Formula & System & Theory & Mean number of bonds to the surface [per molecule] & Mean bond length from the molecule's S to the surface's Ta [Å] \\
\hline
bare Ta(110) & ordered monolayer of the thiol C12H10S (R-SH → RS* + ½ H2, R = biphenyl-4-yl), 4.35 molecules per nm², 2 per cell & rev-vdW-DF2 & 4 & 2.65 \\